First-principles data

At the r²SCAN level, Sr₃Mg₃In₈ (Immm, no. 71) shows an absorption of a small sphere in water (400 to 700 nm) of 12 μm²/μm³ and an absorption of a small sphere in water (700 to 1350 nm) of 4.3 μm²/μm³.
At the r²SCAN level, D019 Co₃Pt (P6₃/mmc, no. 194) shows an absorption of a small sphere in water (400 to 700 nm) of 10 μm²/μm³ and an absorption of a small sphere in water (700 to 1350 nm) of 3.4 μm²/μm³.
According to r²SCAN, MgFeCoP₂ (I4̄m2, no. 119) has an absorption of a small sphere in water (400 to 700 nm) of 17 μm²/μm³ and an absorption of a small sphere in water (700 to 1350 nm) of 5.2 μm²/μm³.
According to r²SCAN, Ba₂Mg₃AuSn₄ (P4̄m2, no. 115) has an absorption of a small sphere in water (400 to 700 nm) of 14 μm²/μm³ and an absorption of a small sphere in water (700 to 1350 nm) of 8.5 μm²/μm³.
According to r²SCAN, BiCuSnS4 (Imma) has an absorption of a small sphere in water (400 to 700 nm) of 5.3 μm²/μm³ and an absorption of a small sphere in water (700 to 1350 nm) of 3.3 μm²/μm³.
According to r²SCAN, ZrAuGaAl (Pmmm) has an absorption of a small sphere in water (400 to 700 nm) of 13 μm²/μm³ and an absorption of a small sphere in water (700 to 1350 nm) of 6.5 μm²/μm³.
At the r²SCAN level, SrMgRh (P6̄2m, no. 189) shows an absorption of a small sphere in water (400 to 700 nm) of 21 μm²/μm³ and an absorption of a small sphere in water (700 to 1350 nm) of 5.4 μm²/μm³.
At the r2SCAN+rVV10 level, La₄RhIrTe₂ (P2/m, no. 10) shows an absorption of a small sphere in water (400 to 700 nm) of 9.5 μm²/μm³ and an absorption of a small sphere in water (700 to 1350 nm) of 6.9 μm²/μm³.
At the r²SCAN level, LaPdPt₂ (R3̄m, no. 166) shows an absorption of a small sphere in water (400 to 700 nm) of 14 μm²/μm³ and an absorption of a small sphere in water (700 to 1350 nm) of 4.2 μm²/μm³.
At the r²SCAN level, La3Ir2Cu2Si4 (Immm) shows an absorption of a small sphere in water (400 to 700 nm) of 16 μm²/μm³ and an absorption of a small sphere in water (700 to 1350 nm) of 6.1 μm²/μm³.
According to r²SCAN, ZrSb2 (I4/mcm) has an absorption of a small sphere in water (400 to 700 nm) of 9.1 μm²/μm³ and an absorption of a small sphere in water (700 to 1350 nm) of 2.4 μm²/μm³.
At the r²SCAN level, KCuScS₃ (P2₁/m, no. 11) shows an absorption of a small sphere in water (400 to 700 nm) of 6.4 μm²/μm³ and an absorption of a small sphere in water (700 to 1350 nm) of 9.9 μm²/μm³.
At the r²SCAN level, Sc₂Pd₆Pt (Fmmm, no. 69) shows an absorption of a small sphere in water (400 to 700 nm) of 13 μm²/μm³ and an absorption of a small sphere in water (700 to 1350 nm) of 5.7 μm²/μm³.
At the r²SCAN level, Sc3ZnO (P63/m) shows an absorption of a small sphere in water (400 to 700 nm) of 20 μm²/μm³ and an absorption of a small sphere in water (700 to 1350 nm) of 7.0 μm²/μm³.
At the r²SCAN level, Pd6Pt2Bi (C2/m) shows an absorption of a small sphere in water (400 to 700 nm) of 15 μm²/μm³ and an absorption of a small sphere in water (700 to 1350 nm) of 3.6 μm²/μm³.
According to r²SCAN, Mg5Ag (Cm) has an absorption of a small sphere in water (400 to 700 nm) of 5.5 μm²/μm³ and an absorption of a small sphere in water (700 to 1350 nm) of 1.6 μm²/μm³.